Simulation summary

With r2SCAN, we obtain for La2IrPd3Si4 [P-4m2, no. 115] a mean atomic volume of 18.1 A^3/atom.

With r2SCAN, we obtain for Ba2Zn3Sn4Ge [P-4m2, no. 115] a mean atomic volume of 26.2 A^3/atom.

Calculations on CeThIr2P2 [P-3m1, no. 164] with r2SCAN yield a mean atomic volume of 19.7 A^3/atom.

Calculations on Na2Bi(AsO4)(CO3) [P21/m, no. 11] with r2SCAN yield a mean atomic volume of 15.1 A^3/atom.

With r2SCAN, we obtain for CoMn2S4 [Imma, no. 74] a mean atomic volume of 17.4 A^3/atom.

With r2SCAN, we obtain for V2Pd4Pt3 [C2/m, no. 12] a mean atomic volume of 14.6 A^3/atom.

With r2SCAN, we obtain for LaPtSnSi [P21/m, no. 11] a mean atomic volume of 22.6 A^3/atom.

Calculations on Cs2KBr3 [P-3m1] with r2SCAN+rVV10 yield a mean atomic volume of 42.7 A^3/atom.

Calculations on Tl2TiBr5Cl [I4mm, no. 107] with r2SCAN+rVV10 yield a mean atomic volume of 29.0 A^3/atom.

With r2SCAN+rVV10, we obtain for RbGdMgTe3 [Cmcm, no. 63] a mean atomic volume of 35.7 A^3/atom.

With r2SCAN, we obtain for CaPdAl5 [P4/mmm, no. 123] a mean atomic volume of 18.3 A^3/atom.

Calculations on NbNiPt2 [Pmmn, no. 59] with r2SCAN yield a mean atomic volume of 14.5 A^3/atom.

With r2SCAN, we obtain for Ni3PtN [Pm-3m, no. 221] a mean atomic volume of 10.7 A^3/atom.

With r2SCAN+rVV10, we obtain for Cs3Sr2CaCl9 [P-3m1] a mean atomic volume of 33.9 A^3/atom.

Calculations on CsNa3I4 [Cmmm, no. 65] with r2SCAN+rVV10 yield a mean atomic volume of 38.9 A^3/atom.

With r2SCAN, we obtain for Sc6Ni2Si [Immm, no. 71] a mean atomic volume of 19.3 A^3/atom.